First-principles data

## C8H14CoO12 (P-1, No. 2)
r²SCAN+U+rVV10 results
enthalpy of formation: -0.9 eV atom⁻¹

## Nb9Pt4Ge (I4/mcm, No. 140)
r²SCAN results
enthalpy of formation: -0.5 eV atom⁻¹

## ScTi2Ga4 (I4/mmm, No. 139)
r²SCAN results
enthalpy of formation: -0.6 eV atom⁻¹

## FrCmPo2 (R-3m, No. 166)
r²SCAN+rVV10 results
enthalpy of formation: -1.3 eV atom⁻¹

## YCu2Al (P63/mmc)
r²SCAN results
enthalpy of formation: -0.4 eV atom⁻¹

## Sn3BrCl5 (C2/m)
r²SCAN+rVV10 results
enthalpy of formation: -1.1 eV atom⁻¹

## Hf4C2AsTe (P-6m2, No. 187)
r²SCAN results
enthalpy of formation: -1.0 eV atom⁻¹

## Ra2PuO2(PO4)2 (C2/m)
r²SCAN results
enthalpy of formation: -2.9 eV atom⁻¹

## Sr2PdGa3Al4 (P-4m2, No. 115)
r²SCAN results
enthalpy of formation: -0.5 eV atom⁻¹

## TlBa2YF8 (I-4m2, No. 119)
r²SCAN results
enthalpy of formation: -3.9 eV atom⁻¹

## GaCr3HfSe8 (R3m, No. 160)
r²SCAN results
enthalpy of formation: -1.0 eV atom⁻¹

## MgAg8Au2 (C2/m, No. 12)
r²SCAN results
enthalpy of formation: -0.1 eV atom⁻¹

## Hf4ZnPN2 (P-6m2, No. 187)
r²SCAN results
enthalpy of formation: -1.3 eV atom⁻¹

## FeNi2PdPt (P21/m, No. 11)
r²SCAN results
enthalpy of formation: -0.1 eV atom⁻¹

## NbPd6Au2 (P42/mnm, No. 136)
r²SCAN results
enthalpy of formation: -0.3 eV atom⁻¹

## Y2NiIr4Ga3 (P-4m2, No. 115)
r²SCAN results
enthalpy of formation: -0.7 eV atom⁻¹

## Ca2Au3Zn2 (C2/m, No. 12)
r²SCAN results
enthalpy of formation: -0.6 eV atom⁻¹

## Ir3Ga5 (P-4n2, No. 118)
r²SCAN results
enthalpy of formation: -0.5 eV atom⁻¹

## Cs5PtO2Se (P4/mmm, No. 123)
r²SCAN+rVV10 results
enthalpy of formation: -1.2 eV atom⁻¹

## FrAuUSe3 (Cmcm, No. 63)
r²SCAN+rVV10 results
enthalpy of formation: -1.2 eV atom⁻¹

## Ti2FeB2 (Cmmm, No. 65)
r²SCAN results
enthalpy of formation: -0.7 eV atom⁻¹

## bismuth metasilicate (C2/c, No. 15)
r²SCAN results
enthalpy of formation: -1.9 eV atom⁻¹

## Ni5P6TeO24 (R3, No. 146)
r²SCAN+U results
enthalpy of formation: -1.8 eV atom⁻¹

## hafnium pyroarsenate (C2/c, No. 15)
r²SCAN results
enthalpy of formation: -2.1 eV atom⁻¹

## BaCaFeSe3 (Cmcm)
r²SCAN+rVV10 results
enthalpy of formation: -1.7 eV atom⁻¹

## Ag2CuO2 (Immm, No. 71)
r²SCAN results
enthalpy of formation: -0.4 eV atom⁻¹

## Sc4Zr5 (I4/mmm, No. 139)
r²SCAN results
enthalpy of formation: 0.1 eV atom⁻¹

## La2Cu3ZnGe4 (P-4m2)
r²SCAN results
enthalpy of formation: -0.6 eV atom⁻¹

## K3Pr2PmSe6 (C2/m, No. 12)
r²SCAN+rVV10 results
enthalpy of formation: -2.0 eV atom⁻¹

## Na3Mn2TaS6 (C2/m, No. 12)
r²SCAN results
enthalpy of formation: -1.3 eV atom⁻¹

## Sr2RhAl (R3m, No. 160)
r²SCAN+rVV10 results
enthalpy of formation: -0.4 eV atom⁻¹

## Li2CaSiS4 (I-42m, No. 121)
r²SCAN results
enthalpy of formation: -1.5 eV atom⁻¹